{"compound": "rhombohedral Al₄CdAs₄Se", "space_group": "R3m, no. 160", "system": "temperature: 600", "method": "r2SCAN+rVV10", "κL,c(600 K) from DFT (r2SCAN) + phonon BTE [W/(m·K)]": 2.30}